Calculated properties

1. Ge(111) with one Br on each top Ge atom, etch step (*Ge)2GeBr2 + HBr(g) → (*Ge)GeBr3 + *GeH (HBr breaking the Ge-Ge back bond; once the site has reacted with 1 Br2), 1.25 nm² slab cell: rev-vdW-DF2//r2SCAN+rVV10 (remark: r2SCAN+rVV10 missed its lab check on barriers; a barrierless path may exist; a higher saddle may lie on the way; an adsorbed atom starts beneath the surface; includes the strain of a crowded layer; other bonds change too; the saddle covers only a later part of the step; the saddle covers only part of the step) reverse barrier 0.74 eV
2. Si0.5Ge0.5(100)-(2×1) with one Cl per dimer atom, etch step (*Si)SiCl3 + HCl(g) → *SiH + SiCl4(g) (HCl breaking the last Si-Si back bond; once the site has reacted with 2 Cl2), 1.22 nm² slab cell: HSE06-D3(BJ)//r2SCAN+rVV10 (remark: r2SCAN+rVV10 missed its lab check on barriers; a barrierless path may exist; a higher saddle may lie on the way; includes the strain of a crowded layer; one random arrangement of the alloy; other bonds change too; the saddle covers only a later part of the step; the saddle covers only part of the step) reverse barrier (from the adsorbed products) 2.85 eV